Computed values

Within r²SCAN, interstitial O in a stack of monoclinic HfO2(010) between W(110) electrodes with 5.6 more O per nm² (3.5 Å inside the electrode from interface 1, 9.4×10¹³ per cm²) (remark: one site in one model; includes a wider rearrangement of the stack; not checked against measurements) is found to have an E^f at EF of the metal electrode, vs. O₂ molecules of 0.17 eV.
CH3Cl adsorbed on Al-terminated γ-TiAl(110) was studied in r2SCAN+rVV10//rev-vdW-DF2 (remark: the same calculation in rev-vdW-DF2 missed its lab check on binding energies; the slab's lower magnetic state isn't used), where its adsorption free energy in the harmonic approximation at 200 °C and 10 Pa equals 0.67 eV, its adsorption free energy in the harmonic approximation at 300 °C and 10 Pa equals 0.87 eV and its adsorption free energy in the harmonic approximation at 400 °C and 10 Pa equals 1.07 eV.
Within r²SCAN, an O atom (bonded to 1 Ga and 3 Zn; 2.64 Å from the defect) at an O vacancy holding one H (charge +1; as H on metal; the missing O was bonded to 2 In and 2 Zn; nearest metals Zn at 1.8 Å, Zn at 1.9 Å, In at 2.2 Å, In at 2.6 Å and Ga at 3.4 Å) in amorphous multicomponent oxide with In, Ga and Zn cations in a mole ratio of 2:1:2 (remark: such values missed their lab check; a learned potential made the glass; the sign means little, as η is near 1) is found to have a ¹⁷O C_Q of 2.10 MHz and a η (EFG) of 0.96.
The reaction [C5H7O2]* + MoO2Cl2 → Cl* + [C5H7O2]MoO2Cl* at a full inhibitor layer of acetylacetone (enol) (bound by Hacac → C5H7O2* + H*; 0.7 per nm²) on amorphous SiO2 with 4.1 OH per nm² (1.45 nm² cell, gas at 10 Pa) was studied in transition-state theory on HSE06-D3(BJ)//r2SCAN+rVV10 (remark: not checked against measurements; one patch of a glass that a learned potential made; the slab has a lower form; with estimated vibrations), where its log10 of the forward rate constant from the adsorbed state (s⁻¹) at 400 °C equals 0.5.
Within PBEsol on r2SCAN+rVV10 geometries, Zn_Al at the 180° (213̄0) domain wall in wurtzite AlN (kinked IDB*, kink spacing 2½ cells, migrating by kink motion, charge state -1, one defect per 82 Å² of wall) (remark: not checked against measurements; uncorrected for its images' field, which can attract the wall) is found to have an Eb (wall step through the defect, easier direction) of 0.855 eV, an Eb (wall step through the defect, harder direction) of 0.860 eV, an overall energy barrier for the domain wall to pass the defect, easier direction of 1.068 eV and an overall energy barrier for the domain wall to pass the defect, harder direction of 1.105 eV.
Within r2SCAN+rVV10 on rev-vdW-DF2 geometries, an ordered monolayer of the carboxylic acid C5H10O2 (R-COOH → RCOO* + ½ H2, R = butyl) on clean Ru(0001) (grafting density 5.29 molecules/nm², 1 per simulation cell) (remark: not checked against measurements) is found to have a SAM formation energy per molecule vs the unfunctionalized surface and gas-phase precursor (negative if exothermic) of -1.74 eV and a work function Φ of the uncoated substrate of 5.17 eV.
An In atom (bonded to 6 O at 2.17 to 2.36 Å) in amorphous InGaZnO₄ (defect-free, melt-quenched sample 1) was studied in r²SCAN (remark: such values missed their lab check, which had only other elements; a learned potential made the glass; the sign means little, as η is near 1), where its ¹¹⁵In C_Q equals 103 MHz and its η (EFG) equals 0.91.
The jump of one host W atom into a neighboring W vacancy in W (space group Im-3m) (2.74 Å jump with fractional vector 0.5, 0.5, 0.5) was studied in LAK + a wind-force scattering model (remark: the same calculation in r2SCAN missed its lab check; the calculated sign isn't robust; its sign is often wrong in transition metals), where its electromigration wind-force coefficient K, Z*_wind × ρ, with j parallel to the jump vector (negative = force in the direction of electron flow) equals 4 μΩ cm.
Within ωB97M-V//ωB97X-D3(BJ), the gas-phase silylation Rh(acac)3 + SiH4 → Rh(SiH3)(acac)2 + Hacac (Hacac: acetylacetone (enol), acac: acetylacetonate) (remark: not checked against measurements; part of the path wasn't followed, so the barrier may be higher) is found to have a ΔH‡ (298 K, singlet path, vs. separated reactants) of 121.7 kJ mol⁻¹.
AlMe2Cl adsorbed on bare α-Al2O3(0001) (coverage 0.73 per nm², intact) was studied in r2SCAN+rVV10, where its adsorption-induced deformation energy of the surface equals 2.24 eV, its adsorbate deformation energy equals 3.43 eV, its adsorbate-surface interaction energy E_int at the adsorbed geometry equals -10.13 eV and its ΔEc,nl on adsorption (nonlocal dispersion term) equals -0.45 eV.
Within ωB97M-V//r2SCAN+rVV10, the ligand transfer F* + BCl3 → Cl* + BFCl2, which hands Cl to a top Hf atom (originally bonded to 6 F) on amorphous HfF₄ (cell area 1.39 nm²) (remark: r2SCAN+rVV10 missed its lab check on barriers; a ligand has nearly transferred in the adsorbed state; a lower path may exist; much of the barrier may be the way back from a partly reacted state; one site of one small amorphous model) is found to have an activation energy from the adsorbed state of 0.15 eV.
the reaction HF + Si(OH)₃(CH₂Cl) → CH₃Cl + SiF(OH)₃ in aqueous solution (1 M undissociated species in pure water, implicit solvent only) was studied in DLPNO-CCSD(T)/CBS//B3LYP-D4 plus ωB97M-V/SMD solvation (remark: checked against only a few measurements; the continuum hydrates HF too weakly), where its reaction free energy at 25 °C equals -147.8 kJ mol⁻¹.
Bismuth replacing hafnium (Bi_Hf) in m-HfO₂ (in the q = +1 charge state) was studied in r²SCAN (remark: such values missed their lab check, which had only other elements; the frozen core may make Hf's shifts 10 to 20% too large), where its initial-state Hf 4f core-level binding energy shift relative to the pristine crystal for an atom 3.4 Å from the defect center equals 0.21 eV, its mean Hf 4f BE shift vs. defect-free bulk in the initial-state approximation (4 atoms 3.5 Å from the defect centre, lower-valued of 2 groups at this distance) equals 0.18 eV, its initial-state Hf 4f core-level shift (CLS, binding-energy scale) from pristine bulk for one atom in the shell 3.5 Å from the defect center, higher in value of the shell's 2 site classes equals 0.25 eV and its initial-state Hf 4f core-level binding energy shift relative to the pristine crystal for an atom 3.6 Å from the defect center equals 0.16 eV.
Within optB88-vdW//rev-vdW-DF2, the reaction CH3NH2* → CH3NH* + H* on Si-terminated CoSi2(111) (remark: not checked against measurements) is found to have a reaction energy at infinite separation of the adsorbed species of -0.22 eV.
Within r2SCAN+rVV10, the band of the antisymmetric N-H stretch of hydrogen-bonded NH2 bonded to Si (the lower in wavenumber of 2 such; 3 modes per cell) at the reacting site after the step N-MoF5* + N2H4 → N-MoF4(NHNH2)* + HF (earlier: MoF6 binds at N-H and loses F as HF; one surface proton had also moved) on β-Si₃N₄(0001) covered with NH₂ (6.0 nm⁻²) and NH (6.0 nm⁻²) (simulation cell of 1.5 nm²) (remark: such values missed their lab check in r2SCAN+rVV10; the product may have lower forms) is found to have an ω_harm (intensity-weighted mean) of 3563 cm⁻¹ and a harmonic wavenumber ν̃ of the deuterated analogue (D instead of H) of 2623 cm⁻¹.
Within rev-vdW-DF2, a pseudomorphic V overlayer on fcc Co(111) (remark: the same calculation in r2SCAN+rVV10 missed its lab check on wetting; a layer relaxed to another structure in this method) is found to have a burial energy per atom of the first monolayer, below the substrate's top layer of -0.35 eV.